Relaxed structures from a DFT study of Al(dmap)(CH3) adsorbed on Al-terminated θ-CuAl2(001) precovered with 3.3 dmap per nm²

They can include metastable forms and reference structures, such as a clean host or a free molecule. Learned potentials proposed many of the starting structures, and made any amorphous part.

A slab (Al81C36Cu30H87N7O7), relaxed in rev-vdW-DF2 with the first 60 atoms held:
248
Lattice="13.5152 0 0 0 13.5152 0 0 0 30" pbc="T T F"
Al 2.275 0.068 6
Al 5.474 0.428 6
Al 13.447 2.275 6
Al 3.131 2.635 6
Al 7.681 2.771 6
Al 10.88 3.131 6
Al 5.338 4.978 6
Al 8.537 5.338 6
Al 13.087 5.474 6
Al 2.771 5.834 6
Al 10.744 7.681 6
Al 0.428 8.041 6
Al 4.978 8.177 6
Al 8.177 8.537 6
Al 2.635 10.384 6
Al 5.834 10.744 6
Al 10.384 10.88 6
Al 0.068 11.24 6
Al 8.041 13.087 6
Al 11.24 13.447 6
Cu 0 0 7.218
Cu 9.461 1.352 7.218
Cu 5.406 2.703 7.218
Cu 1.352 4.055 7.218
Cu 10.812 5.406 7.218
Cu 6.758 6.758 7.218
Cu 2.703 8.109 7.218
Cu 12.164 9.461 7.218
Cu 8.109 10.812 7.218
Cu 4.055 12.164 7.218
Al 3.987 0.924 8.435
Al 7.186 1.284 8.435
Al 11.736 1.419 8.435
Al 1.419 1.779 8.435
Al 9.393 3.627 8.435
Al 12.591 3.987 8.435
Al 3.627 4.122 8.435
Al 6.826 4.482 8.435
Al 1.284 6.33 8.435
Al 4.482 6.69 8.435
Al 9.033 6.826 8.435
Al 12.232 7.186 8.435
Al 6.69 9.033 8.435
Al 9.889 9.393 8.435
Al 0.924 9.529 8.435
Al 4.122 9.889 8.435
Al 12.096 11.736 8.435
Al 1.779 12.096 8.435
Al 6.33 12.232 8.435
Al 9.529 12.591 8.435
Cu 0 0 9.653
Cu 9.461 1.352 9.653
Cu 5.406 2.703 9.653
Cu 1.352 4.055 9.653
Cu 10.812 5.406 9.653
Cu 6.758 6.758 9.653
Cu 2.703 8.109 9.653
Cu 12.164 9.461 9.653
Cu 8.109 10.812 9.653
Cu 4.055 12.164 9.653
Al 2.304 0.148 10.737
Al 5.589 0.4 10.68
Al 2.824 5.819 10.708
Al 10.658 7.728 10.716
Al 0.422 7.945 10.744
Al 10.397 10.922 10.734
Al 11.221 13.421 10.734
Al 13.441 2.258 10.813
Al 3.118 2.645 10.844
Al 10.822 3.117 10.836
Al 5.343 5.007 10.761
Al 8.495 5.291 10.805
Al 4.986 8.148 10.818
Al 8.106 8.603 10.846
Al 2.657 10.354 10.843
Al 5.852 10.712 10.768
Al 0.09 11.235 10.84
Al 7.649 2.764 10.874
Al 13.096 5.432 10.855
Al 8.102 13.113 10.864
Cu 0.018 0.006 12.146
Cu 5.381 2.741 12.088
Cu 12.227 9.447 12.116
Cu 8.186 10.93 12.125
Cu 4.069 12.122 12.094
Cu 9.327 1.389 12.225
Cu 1.329 3.947 12.183
Cu 10.749 5.369 12.155
Cu 6.725 6.899 12.213
Cu 2.804 8.055 12.197
Al 4.053 0.9 12.873
Al 3.698 4.404 12.937
Al 9.082 7.01 12.917
Al 12.233 7.144 12.927
Al 11.817 11.817 12.938
Al 1.804 12.107 12.934
Al 6.371 12.448 12.944
Al 11.619 1.315 13.02
Al 12.463 3.793 12.974
Al 6.793 4.569 13.026
Al 0.978 9.46 12.964
Al 9.965 9.459 13.023
Al 4.469 9.791 12.951
Al 1.443 6.233 13.056
Al 9.268 3.661 13.313
Al 7.01 9.247 13.437
Al 7.077 1.498 13.457
Al 1.098 1.788 13.495
Al 9.348 12.731 13.53
Al 4.609 6.837 13.647
O 2.825 1.272 14.192
O 1.332 10.813 14.215
O 13.512 6.601 14.264
O 6.832 1.794 15.176
H 8.433 5.836 15.326
H 10.217 5.753 15.284
O 9.218 12.698 15.304
O 4.624 7.027 15.433
H 0.21 8.36 15.351
H 9.373 10.264 15.415
H 12.128 1.818 15.513
H 13.464 3.889 15.507
C 0.094 7.276 15.546
C 3.116 1.347 15.612
N 0.706 1.915 15.613
N 7.378 9.605 15.603
H 3.576 10.295 15.582
H 5.093 0.45 15.653
H 1.708 3.774 15.703
N 9.226 3.937 15.68
H 4.646 4.254 15.711
H 6.972 7.539 15.676
H 11.48 7.498 15.654
H 8.706 7.989 15.745
H 12.894 10.819 15.671
C 1.531 10.928 15.655
H 3.738 12.792 15.719
H 12.936 0.25 15.779
H 3.555 2.341 15.811
C 9.32 5.394 15.802
H 2.221 6.867 15.759
H 2.446 8.958 15.806
H 5.761 10.973 15.769
H 1.86 11.965 15.812
H 7.275 12.286 15.836
H 11.293 3.68 15.876
H 7.147 4.126 15.902
C 12.94 1.314 16.042
C 0.751 3.334 16.017
H 5.354 9.248 16.008
C 4.087 0.266 16.053
C 7.698 8.248 16.091
C 2.645 9.999 16.086
C 8.503 10.478 16.063
C 8.311 12.017 16.134
C 6.099 10.028 16.212
H 1.492 0.12 16.313
C 1.789 1.176 16.311
H 8.49 1.452 16.338
C 7.578 2.08 16.326
H 10.318 2.241 16.297
H 12.098 5.963 16.313
C 1.282 6.768 16.328
C 12.283 7.055 16.275
C 10.373 3.333 16.366
C 7.968 3.554 16.367
C 0.197 10.786 16.413
H 6.101 6.049 16.506
C 5.004 6.227 16.54
C 4.342 4.854 16.583
H 3.249 4.954 16.576
H 1.144 5.712 16.596
H 11.486 12.132 16.849
H 9.351 5.697 16.869
H 0.137 9.806 16.939
H 12.829 1.416 17.136
H 0.635 3.409 17.112
H 10.937 9.191 17.055
H 8.759 10.117 17.077
H 4.145 0.272 17.155
H 7.666 8.216 17.197
H 2.801 10.047 17.175
H 1.383 7.351 17.257
H 6.218 10.152 17.306
N 0.001 11.896 17.343
H 1.857 1.495 17.369
H 10.393 3.629 17.436
H 8.069 3.891 17.421
H 4.626 4.318 17.502
H 6.416 0.73 17.577
C 6.743 1.776 17.573
H 5.844 2.41 17.599
N 12.247 7.649 17.614
C 8.536 12.432 17.595
H 8.596 0.004 17.696
C 12.126 12.042 17.742
C 4.686 7.044 17.806
H 3.614 7.3 17.771
H 5.244 8.004 17.755
C 11.051 8.442 17.85
H 10.125 7.824 17.889
H 9.477 12.003 17.968
H 1.933 11.893 18.205
H 7.718 12.063 18.236
H 12.016 12.957 18.344
H 11.761 11.189 18.356
H 7.323 1.957 18.493
H 6.664 5.318 18.479
H 13.343 6.087 18.505
C 0.875 11.829 18.503
H 11.575 5.958 18.748
C 12.431 6.671 18.674
H 11.141 8.972 18.81
H 1.629 4.357 18.866
H 13.05 3.579 18.976
N 4.942 6.376 19.085
H 0.737 10.884 19.084
H 7.016 6.909 19.231
H 0.661 12.681 19.164
H 11.292 1.862 19.25
C 6.343 6.019 19.261
O 0.452 1.786 19.461
H 12.529 7.188 19.642
H 3.14 4.727 19.723
C 13.128 2.855 19.821
C 2.049 4.669 19.832
C 11.716 2.366 20.131
H 1.653 5.667 20.099
H 3.438 7.477 20.058
Al 2.116 1.715 20.168
H 6.476 5.525 20.235
C 4.503 7.229 20.179
H 5.071 8.186 20.228
H 11.049 3.201 20.405
N 1.689 3.684 20.874
H 11.74 1.642 20.961
C 0.215 3.588 21.033
H 4.633 6.707 21.14
H 13.287 4.594 21.172
H 2.048 13.088 21.628
C 2.109 0.646 21.871
H 0.023 2.995 21.942
H 3.436 4.019 21.998
C 2.347 4.043 22.142
H 3.03 0.788 22.459
H 1.241 0.886 22.513
H 2.05 5.055 22.469
H 2.075 3.315 22.917

A slab (Al81C36Cu30H87N7O7), relaxed in rev-vdW-DF2 with the first 60 atoms held:
248
Lattice="13.5152 0 0 0 13.5152 0 0 0 30" pbc="T T F"
Al 2.275 0.068 6
Al 5.474 0.428 6
Al 13.447 2.275 6
Al 3.131 2.635 6
Al 7.681 2.771 6
Al 10.88 3.131 6
Al 5.338 4.978 6
Al 8.537 5.338 6
Al 13.087 5.474 6
Al 2.771 5.834 6
Al 10.744 7.681 6
Al 0.428 8.041 6
Al 4.978 8.177 6
Al 8.177 8.537 6
Al 2.635 10.384 6
Al 5.834 10.744 6
Al 10.384 10.88 6
Al 0.068 11.24 6
Al 8.041 13.087 6
Al 11.24 13.447 6
Cu 0 0 7.218
Cu 9.461 1.352 7.218
Cu 5.406 2.703 7.218
Cu 1.352 4.055 7.218
Cu 10.812 5.406 7.218
Cu 6.758 6.758 7.218
Cu 2.703 8.109 7.218
Cu 12.164 9.461 7.218
Cu 8.109 10.812 7.218
Cu 4.055 12.164 7.218
Al 3.987 0.924 8.435
Al 7.186 1.284 8.435
Al 11.736 1.419 8.435
Al 1.419 1.779 8.435
Al 9.393 3.627 8.435
Al 12.591 3.987 8.435
Al 3.627 4.122 8.435
Al 6.826 4.482 8.435
Al 1.284 6.33 8.435
Al 4.482 6.69 8.435
Al 9.033 6.826 8.435
Al 12.232 7.186 8.435
Al 6.69 9.033 8.435
Al 9.889 9.393 8.435
Al 0.924 9.529 8.435
Al 4.122 9.889 8.435
Al 12.096 11.736 8.435
Al 1.779 12.096 8.435
Al 6.33 12.232 8.435
Al 9.529 12.591 8.435
Cu 0 0 9.653
Cu 9.461 1.352 9.653
Cu 5.406 2.703 9.653
Cu 1.352 4.055 9.653
Cu 10.812 5.406 9.653
Cu 6.758 6.758 9.653
Cu 2.703 8.109 9.653
Cu 12.164 9.461 9.653
Cu 8.109 10.812 9.653
Cu 4.055 12.164 9.653
Al 2.307 0.107 10.727
Al 3.131 2.619 10.743
Al 10.941 3.087 10.698
Al 10.663 7.704 10.685
Al 4.996 8.205 10.738
Al 5.845 10.718 10.75
Al 0.173 11.25 10.713
Al 7.943 13.12 10.691
Al 13.478 2.252 10.825
Al 7.705 2.723 10.827
Al 5.282 4.95 10.814
Al 8.534 5.254 10.765
Al 13.079 5.497 10.809
Al 2.785 5.816 10.815
Al 0.396 8.004 10.777
Al 2.71 10.399 10.836
Al 10.377 10.928 10.795
Al 11.241 13.464 10.833
Al 5.41 0.456 10.922
Al 8.094 8.511 10.868
Cu 9.508 1.302 12.13
Cu 10.825 5.359 12.073
Cu 6.75 6.688 12.147
Cu 12.193 9.503 12.113
Cu 4.141 12.178 12.146
Cu 0.056 13.497 12.132
Cu 5.428 2.647 12.205
Cu 1.351 4.105 12.166
Cu 2.691 8.113 12.168
Cu 8.065 10.66 12.158
Al 0.993 9.78 12.82
Al 12.556 3.801 12.926
Al 7.014 4.377 12.887
Al 4.478 9.787 12.939
Al 11.996 11.78 12.887
Al 1.703 1.74 13.004
Al 1.054 6.442 12.961
Al 4.461 6.584 12.952
Al 9.073 6.818 12.976
Al 9.889 9.279 12.97
Al 9.233 12.587 13.012
Al 7.192 1.095 13.054
Al 9.795 3.447 13.146
Al 11.849 7.3 13.117
Al 6.367 12.11 13.116
Al 3.564 3.82 13.181
Al 2.043 12.496 13.175
Al 11.826 1.329 13.251
Al 6.825 8.75 13.619
Al 4.291 0.877 13.809
O 8.352 4.037 14.185
O 1.521 11.013 14.192
O 10.643 12.211 14.209
O 3.983 5.278 14.318
O 13.226 6.926 14.333
H 2.932 9.745 15.042
H 2.14 5.814 15.105
H 3.638 7.787 15.076
H 0.606 8.832 15.131
H 13.192 12.394 15.226
O 6.865 8.313 15.341
H 5.981 4.465 15.41
H 11.956 4.929 15.446
C 2.072 10.365 15.372
H 0.73 0.285 15.451
N 12.204 0.747 15.518
H 0.185 4.558 15.522
C 3.191 5.716 15.455
C 8.057 3.927 15.605
H 7.094 5.864 15.557
H 9.424 9.01 15.634
C 10.614 12.317 15.645
H 13.474 2.4 15.721
H 10.132 0.896 15.78
H 7.779 2.88 15.821
C 13.198 6.641 15.768
H 8.897 11.012 15.778
C 13.305 13.333 15.782
H 10.182 3.779 15.912
C 6.891 4.837 15.905
C 3.705 7.059 15.903
H 11.92 8.398 15.871
C 0.981 9.499 15.921
H 8.514 12.745 15.866
H 11.754 2.745 16.023
C 12.899 5.174 15.96
H 11.358 11.599 16.037
H 3.513 11.83 16.02
H 6.435 11.938 16.024
C 10.951 0.221 16.083
H 0.691 6.869 16.145
C 12.551 2.012 16.177
H 2.755 3.727 16.166
H 9.502 5.393 16.211
H 4.758 7.005 16.213
C 9.238 11.974 16.172
H 0.136 10.111 16.274
Al 5.197 0.692 16.402
C 9.319 4.317 16.372
C 2.554 11.408 16.374
H 1.825 12.227 16.367
H 9.15 7.493 16.502
C 12.186 7.54 16.513
C 8.95 8.576 16.528
C 7.452 8.802 16.525
C 3.201 4.654 16.57
H 7.235 9.885 16.63
H 11.249 6.963 16.669
H 3.088 7.44 16.725
H 4.25 4.414 16.826
H 1.323 8.88 16.754
C 6.053 12.474 16.909
H 13.356 13.117 16.869
H 6.699 4.847 16.983
H 12.79 4.925 17.024
H 11.009 0.228 17.193
O 6.025 2.094 17.182
H 4.421 9.871 17.211
H 2.223 1.505 17.288
H 12.705 1.855 17.265
H 9.243 11.924 17.273
H 9.408 8.991 17.431
H 5.353 11.793 17.41
H 8.738 2.023 17.55
H 6.918 6.979 17.508
H 1.048 3.517 17.558
H 6.9 12.627 17.601
N 2.418 5.106 17.738
C 6.837 8.055 17.726
H 11.485 9.784 17.707
N 2.711 10.963 17.75
N 9.202 4.063 17.8
N 12.711 8.082 17.772
H 5.753 8.293 17.798
H 2.095 13.339 17.873
C 3.657 9.899 18
C 2.447 0.825 18.122
H 10.437 2.34 18.067
H 3.175 8.901 18.053
C 9.381 2.668 18.167
H 0.505 6.515 18.229
N 3.899 0.776 18.341
H 3.872 2.865 18.306
C 1.527 4.122 18.336
H 9.817 5.989 18.378
H 3.993 6.38 18.364
C 11.802 9.006 18.42
H 0.811 11.65 18.352
C 5.861 2.229 18.579
H 11.094 4.736 18.555
C 10.002 4.936 18.637
H 1.044 9.899 18.589
C 1.553 10.883 18.619
C 13.228 7.105 18.707
H 7.763 10.365 18.707
H 7.316 3.841 18.827
H 5.63 4.379 18.794
C 3.192 5.764 18.788
H 10.887 8.521 18.828
C 4.377 2.066 18.861
H 0.734 4.629 18.91
H 1.915 1.169 19.031
H 2.041 3.446 19.046
N 7.518 8.29 19
H 4.167 10.055 18.97
H 3.848 12.284 18.953
H 6.438 1.437 19.11
C 6.3 3.579 19.141
H 12.452 6.415 19.112
H 9.087 2.523 19.219
H 12.323 9.497 19.259
C 4.207 13.243 19.338
H 2.536 6.421 19.383
H 3.653 5.037 19.488
C 7.394 9.662 19.467
H 5.288 13.194 19.511
H 0.159 7.636 19.565
H 9.719 4.79 19.693
H 7.213 6.324 19.669
H 6.341 9.943 19.7
H 1.868 11.065 19.665
H 4.124 2.166 19.936
C 7.053 7.357 20.011
H 6.252 3.556 20.242
H 5.966 7.479 20.243
H 3.701 13.481 20.294
H 7.991 9.794 20.383
H 7.615 7.508 20.946

A slab (Al81C36Cu30H87N7O7), relaxed in rev-vdW-DF2 with the first 60 atoms held:
248
Lattice="13.5152 0 0 0 13.5152 0 0 0 30" pbc="T T F"
Al 2.275 0.068 6
Al 5.474 0.428 6
Al 13.447 2.275 6
Al 3.131 2.635 6
Al 7.681 2.771 6
Al 10.88 3.131 6
Al 5.338 4.978 6
Al 8.537 5.338 6
Al 13.087 5.474 6
Al 2.771 5.834 6
Al 10.744 7.681 6
Al 0.428 8.041 6
Al 4.978 8.177 6
Al 8.177 8.537 6
Al 2.635 10.384 6
Al 5.834 10.744 6
Al 10.384 10.88 6
Al 0.068 11.24 6
Al 8.041 13.087 6
Al 11.24 13.447 6
Cu 0 0 7.218
Cu 9.461 1.352 7.218
Cu 5.406 2.703 7.218
Cu 1.352 4.055 7.218
Cu 10.812 5.406 7.218
Cu 6.758 6.758 7.218
Cu 2.703 8.109 7.218
Cu 12.164 9.461 7.218
Cu 8.109 10.812 7.218
Cu 4.055 12.164 7.218
Al 3.987 0.924 8.435
Al 7.186 1.284 8.435
Al 11.736 1.419 8.435
Al 1.419 1.779 8.435
Al 9.393 3.627 8.435
Al 12.591 3.987 8.435
Al 3.627 4.122 8.435
Al 6.826 4.482 8.435
Al 1.284 6.33 8.435
Al 4.482 6.69 8.435
Al 9.033 6.826 8.435
Al 12.232 7.186 8.435
Al 6.69 9.033 8.435
Al 9.889 9.393 8.435
Al 0.924 9.529 8.435
Al 4.122 9.889 8.435
Al 12.096 11.736 8.435
Al 1.779 12.096 8.435
Al 6.33 12.232 8.435
Al 9.529 12.591 8.435
Cu 0 0 9.653
Cu 9.461 1.352 9.653
Cu 5.406 2.703 9.653
Cu 1.352 4.055 9.653
Cu 10.812 5.406 9.653
Cu 6.758 6.758 9.653
Cu 2.703 8.109 9.653
Cu 12.164 9.461 9.653
Cu 8.109 10.812 9.653
Cu 4.055 12.164 9.653
Al 2.304 0.149 10.736
Al 5.59 0.399 10.68
Al 2.823 5.82 10.708
Al 10.659 7.727 10.715
Al 0.421 7.948 10.746
Al 10.396 10.922 10.735
Al 11.22 13.421 10.734
Al 13.438 2.259 10.809
Al 3.117 2.647 10.843
Al 10.82 3.116 10.835
Al 5.342 5.007 10.761
Al 8.496 5.289 10.802
Al 4.986 8.148 10.819
Al 8.107 8.602 10.845
Al 2.656 10.354 10.844
Al 5.851 10.711 10.769
Al 0.089 11.235 10.84
Al 7.65 2.762 10.874
Al 13.095 5.436 10.854
Al 8.103 13.111 10.866
Cu 0.017 0.006 12.145
Cu 5.38 2.743 12.09
Cu 12.228 9.449 12.116
Cu 8.183 10.925 12.127
Cu 4.069 12.123 12.095
Cu 9.325 1.387 12.227
Cu 1.328 3.95 12.177
Cu 10.75 5.368 12.153
Cu 6.727 6.895 12.21
Cu 2.803 8.055 12.198
Al 4.044 0.904 12.867
Al 3.695 4.41 12.934
Al 9.082 7.005 12.916
Al 12.223 7.148 12.936
Al 11.814 11.819 12.939
Al 1.802 12.106 12.93
Al 6.37 12.447 12.946
Al 11.618 1.313 13.021
Al 12.463 3.792 12.968
Al 6.807 4.564 13.018
Al 0.978 9.459 12.969
Al 9.964 9.454 13.02
Al 4.468 9.792 12.954
Al 1.434 6.236 13.052
Al 9.28 3.656 13.32
Al 7.01 9.235 13.439
Al 7.074 1.497 13.456
Al 1.094 1.791 13.49
Al 9.344 12.728 13.532
Al 4.617 6.837 13.644
O 2.821 1.274 14.198
O 1.331 10.816 14.215
O 13.506 6.603 14.262
O 6.824 1.789 15.179
H 10.246 5.742 15.287
H 8.462 5.84 15.313
O 9.205 12.692 15.307
O 4.65 7.025 15.429
H 0.196 8.363 15.351
H 9.37 10.258 15.399
H 12.138 1.848 15.473
H 13.461 3.929 15.465
C 0.102 7.276 15.547
C 3.118 1.369 15.612
N 0.712 1.96 15.601
H 1.711 3.824 15.58
N 7.383 9.581 15.608
H 3.573 10.348 15.606
H 5.087 0.452 15.652
N 9.235 3.934 15.673
H 4.725 4.24 15.685
H 2.24 6.904 15.719
H 7.003 7.51 15.676
H 11.491 7.476 15.709
H 12.882 10.807 15.658
C 1.516 10.954 15.653
H 3.719 12.808 15.702
H 3.575 2.36 15.792
C 9.342 5.391 15.796
H 8.731 7.982 15.757
H 2.456 9.001 15.838
H 5.76 10.939 15.79
H 1.826 12.001 15.796
H 7.259 12.256 15.806
H 12.946 0.306 15.878
H 11.299 3.676 15.899
H 7.155 4.132 15.866
C 4.077 0.273 16.049
C 0.773 3.396 15.958
H 5.361 9.21 16.015
C 12.942 1.387 16.053
C 7.717 8.227 16.097
C 2.641 10.048 16.106
C 8.504 10.464 16.056
C 8.293 12 16.123
C 6.103 9.991 16.223
C 1.789 1.233 16.32
H 8.486 1.458 16.341
C 7.576 2.089 16.32
H 10.321 2.23 16.284
C 7.969 3.564 16.349
H 12.138 5.94 16.339
C 1.313 6.789 16.305
C 12.311 7.035 16.305
H 1.484 0.178 16.353
C 10.373 3.321 16.369
C 0.18 10.803 16.405
C 4.378 4.832 16.546
H 3.283 4.902 16.511
H 6.107 6.069 16.547
C 5.006 6.221 16.54
H 1.201 5.734 16.587
H 11.442 12.13 16.797
H 9.369 5.693 16.864
H 0.133 9.833 16.951
H 4.142 0.254 17.149
H 12.803 1.585 17.133
H 0.707 3.505 17.061
H 10.961 9.144 17.137
H 8.777 10.108 17.068
H 1.416 7.379 17.228
H 7.679 8.195 17.203
H 2.785 10.109 17.196
H 6.226 10.106 17.318
N 13.473 11.931 17.31
H 1.836 1.598 17.365
H 10.38 3.602 17.443
H 8.057 3.915 17.4
H 4.654 4.311 17.476
H 6.398 0.763 17.581
C 6.739 1.804 17.572
H 5.855 2.46 17.579
N 12.307 7.616 17.649
C 8.486 12.42 17.587
H 3.534 7.205 17.746
C 12.076 12.059 17.696
H 8.531 13.508 17.688
C 4.615 7.005 17.806
H 5.125 7.993 17.784
C 11.107 8.39 17.923
H 10.189 7.76 17.982
H 9.427 12.006 17.978
H 1.883 11.963 18.178
H 7.664 12.039 18.215
H 11.721 11.207 18.317
H 11.945 12.979 18.289
H 7.321 1.988 18.49
H 6.743 5.52 18.541
H 13.449 6.055 18.516
C 0.824 11.906 18.479
C 12.532 6.628 18.699
H 3.768 2.48 18.848
H 11.692 5.9 18.78
H 11.215 8.913 18.886
N 4.871 6.33 19.08
H 0.694 10.976 19.083
H 0.6 12.775 19.117
C 6.293 6.141 19.328
H 3.12 0.895 19.351
H 6.849 7.108 19.366
C 3.652 1.791 19.695
H 12.635 7.136 19.669
H 3.178 7.161 20.011
H 4.651 1.502 20.07
Al 0.842 2.746 20.117
C 4.265 7.087 20.166
H 4.675 8.122 20.242
H 3.7 4.349 20.299
H 6.438 5.63 20.291
O 0.586 1.082 20.73
N 2.872 2.462 20.754
H 2.118 13.216 20.885
H 4.446 6.583 21.127
C 3.573 3.69 21.171
H 0.641 5.149 21.173
H 12.63 4.259 21.328
C 0.21 4.159 21.401
C 1.601 0.478 21.493
H 4.572 3.45 21.582
C 2.635 1.544 21.898
H 2.981 4.206 21.937
H 3.587 1.092 22.237
H 0.301 12.536 22.411
H 0.448 3.91 22.451
H 2.224 2.152 22.72
C 1.023 13.303 22.724
H 1.811 12.817 23.322
H 0.496 0.52 23.354

A slab (Al81C36Cu30H87N7O7, net moment 0.9 μB), relaxed in rev-vdW-DF2 with the first 60 atoms held:
248
Lattice="13.5152 0 0 0 13.5152 0 0 0 30" pbc="T T F"
Al 2.275 0.068 6
Al 5.474 0.428 6
Al 13.447 2.275 6
Al 3.131 2.635 6
Al 7.681 2.771 6
Al 10.88 3.131 6
Al 5.338 4.978 6
Al 8.537 5.338 6
Al 13.087 5.474 6
Al 2.771 5.834 6
Al 10.744 7.681 6
Al 0.428 8.041 6
Al 4.978 8.177 6
Al 8.177 8.537 6
Al 2.635 10.384 6
Al 5.834 10.744 6
Al 10.384 10.88 6
Al 0.068 11.24 6
Al 8.041 13.087 6
Al 11.24 13.447 6
Cu 0 0 7.218
Cu 9.461 1.352 7.218
Cu 5.406 2.703 7.218
Cu 1.352 4.055 7.218
Cu 10.812 5.406 7.218
Cu 6.758 6.758 7.218
Cu 2.703 8.109 7.218
Cu 12.164 9.461 7.218
Cu 8.109 10.812 7.218
Cu 4.055 12.164 7.218
Al 3.987 0.924 8.435
Al 7.186 1.284 8.435
Al 11.736 1.419 8.435
Al 1.419 1.779 8.435
Al 9.393 3.627 8.435
Al 12.591 3.987 8.435
Al 3.627 4.122 8.435
Al 6.826 4.482 8.435
Al 1.284 6.33 8.435
Al 4.482 6.69 8.435
Al 9.033 6.826 8.435
Al 12.232 7.186 8.435
Al 6.69 9.033 8.435
Al 9.889 9.393 8.435
Al 0.924 9.529 8.435
Al 4.122 9.889 8.435
Al 12.096 11.736 8.435
Al 1.779 12.096 8.435
Al 6.33 12.232 8.435
Al 9.529 12.591 8.435
Cu 0 0 9.653
Cu 9.461 1.352 9.653
Cu 5.406 2.703 9.653
Cu 1.352 4.055 9.653
Cu 10.812 5.406 9.653
Cu 6.758 6.758 9.653
Cu 2.703 8.109 9.653
Cu 12.164 9.461 9.653
Cu 8.109 10.812 9.653
Cu 4.055 12.164 9.653
Al 2.304 0.149 10.735
Al 5.589 0.4 10.679
Al 2.825 5.819 10.707
Al 10.657 7.728 10.715
Al 0.422 7.945 10.742
Al 10.397 10.921 10.734
Al 11.22 13.42 10.732
Al 13.438 2.258 10.809
Al 3.117 2.646 10.844
Al 10.821 3.116 10.834
Al 5.343 5.006 10.76
Al 8.493 5.291 10.806
Al 4.986 8.15 10.817
Al 8.107 8.603 10.845
Al 2.656 10.355 10.842
Al 5.853 10.713 10.77
Al 0.089 11.235 10.84
Al 7.648 2.763 10.875
Al 13.096 5.432 10.854
Al 8.101 13.113 10.862
Cu 0.016 0.004 12.144
Cu 5.38 2.741 12.091
Cu 12.227 9.448 12.116
Cu 8.187 10.932 12.126
Cu 4.07 12.122 12.094
Cu 9.323 1.388 12.225
Cu 1.328 3.948 12.183
Cu 10.749 5.37 12.153
Cu 6.724 6.899 12.214
Cu 2.804 8.056 12.198
Al 4.049 0.9 12.869
Al 3.697 4.407 12.936
Al 9.083 7.01 12.916
Al 12.233 7.145 12.924
Al 11.813 11.817 12.938
Al 1.803 12.107 12.928
Al 6.372 12.452 12.946
Al 11.617 1.314 13.016
Al 12.461 3.791 12.97
Al 6.786 4.571 13.03
Al 0.978 9.461 12.961
Al 9.965 9.46 13.024
Al 4.466 9.793 12.951
Al 1.441 6.234 13.052
Al 9.261 3.664 13.293
Al 7.005 9.247 13.429
Al 7.075 1.502 13.463
Al 1.098 1.787 13.481
Al 9.345 12.733 13.532
Al 4.608 6.839 13.648
O 2.82 1.265 14.196
O 1.329 10.815 14.215
O 13.511 6.602 14.266
O 6.828 1.796 15.186
H 8.427 5.835 15.331
H 10.21 5.753 15.289
H 0.208 8.365 15.346
O 9.22 12.7 15.31
O 4.615 7.028 15.439
H 9.371 10.265 15.416
H 12.127 1.822 15.507
H 13.457 3.895 15.484
C 0.092 7.281 15.545
C 3.115 1.357 15.611
N 0.704 1.925 15.616
N 7.377 9.609 15.607
H 3.574 10.306 15.582
H 5.093 0.461 15.658
H 1.7 3.787 15.687
N 9.221 3.939 15.693
H 4.641 4.258 15.706
H 6.969 7.543 15.675
H 11.478 7.505 15.653
H 8.703 7.991 15.739
H 12.892 10.844 15.671
C 1.529 10.939 15.651
H 3.738 12.803 15.728
H 12.938 0.258 15.786
H 3.556 2.353 15.797
C 9.315 5.396 15.809
H 2.22 6.875 15.762
H 2.444 8.97 15.811
H 5.761 10.977 15.773
H 1.857 11.978 15.803
H 7.276 12.289 15.84
H 11.288 3.681 15.874
H 7.145 4.126 15.917
C 12.938 1.324 16.043
C 0.744 3.347 16.002
H 5.352 9.252 16.008
C 4.086 0.278 16.059
C 7.696 8.25 16.09
C 2.643 10.012 16.088
C 8.502 10.479 16.065
C 8.312 12.018 16.137
C 6.098 10.03 16.215
H 1.493 0.139 16.331
C 1.789 1.196 16.316
H 8.49 1.451 16.342
C 7.577 2.079 16.333
H 10.316 2.244 16.305
H 12.094 5.97 16.311
C 1.28 6.777 16.33
C 12.28 7.062 16.273
C 10.371 3.337 16.371
C 7.968 3.554 16.38
C 0.196 10.8 16.411
H 6.099 6.051 16.503
C 5.002 6.227 16.541
H 3.25 4.949 16.588
C 4.345 4.852 16.584
H 1.143 5.72 16.599
H 9.347 5.704 16.876
H 0.13 9.816 16.93
H 11.489 12.146 16.861
H 12.82 1.432 17.136
H 0.621 3.436 17.097
H 10.94 9.2 17.053
H 8.76 10.118 17.08
H 4.147 0.287 17.161
H 7.668 8.216 17.197
H 2.8 10.062 17.177
H 1.379 7.362 17.257
H 6.216 10.152 17.31
H 1.857 1.527 17.37
H 10.399 3.636 17.441
H 8.069 3.887 17.436
N 0.004 11.905 17.35
H 4.642 4.312 17.497
H 6.419 0.724 17.583
C 6.746 1.77 17.583
H 5.848 2.407 17.61
N 12.245 7.655 17.613
C 8.537 12.431 17.599
H 8.6 0.004 17.701
C 4.687 7.04 17.811
H 3.613 7.288 17.784
H 5.237 8.004 17.758
C 11.05 8.45 17.848
C 12.131 12.052 17.752
H 10.123 7.835 17.885
H 9.478 12 17.972
H 1.938 11.893 18.204
H 7.719 12.063 18.241
H 11.765 11.196 18.362
H 12.022 12.964 18.359
H 7.329 1.949 18.501
H 6.684 5.332 18.468
H 13.332 6.086 18.498
C 0.881 11.829 18.507
H 11.564 5.966 18.746
C 12.424 6.675 18.671
H 1.638 4.336 18.826
H 11.14 8.98 18.81
H 13.053 3.577 18.966
N 4.957 6.372 19.089
H 0.745 10.881 19.082
H 7.028 6.922 19.221
H 0.669 12.677 19.174
H 11.272 1.895 19.302
C 6.362 6.027 19.254
O 0.429 1.794 19.53
H 12.525 7.189 19.641
H 3.149 4.737 19.676
C 13.114 2.89 19.841
C 2.057 4.68 19.781
H 1.663 5.687 20.011
H 3.454 7.467 20.073
Al 2.075 1.762 20.233
C 11.697 2.431 20.164
H 6.507 5.532 20.226
C 4.522 7.224 20.185
H 5.085 8.186 20.226
H 11.04 3.285 20.396
N 1.688 3.734 20.86
H 11.707 1.743 21.023
C 0.21 3.661 21.024
H 13.298 4.677 21.127
H 4.666 6.707 21.147
H 2.15 13.145 21.688
C 2.196 0.706 21.92
H 0.014 3.103 21.954
H 3.437 4.108 21.973
C 2.348 4.136 22.116
H 2.051 5.159 22.406
H 3.138 0.876 22.464
H 1.356 0.926 22.604
H 2.076 3.436 22.915
